Calculated properties

Within r²SCAN, Cu3Si [I4/mmm, no. 139] (remark: without LO-TO splitting) is found to have a highest zone-center phonon of 273 cm-1. Ba2GeO4 [Pnma, no. 62] (T = 300 K) was studied in r²SCAN, where its lattice thermal conductivity within one 100 nm grain (a) equals 1.1 W/(m K), its lattice thermal conductivity within one 100 nm grain (b) equals 1.4 W/(m K) and its lattice thermal conductivity within one 100 nm grain (c) equals 1.5 W/(m K).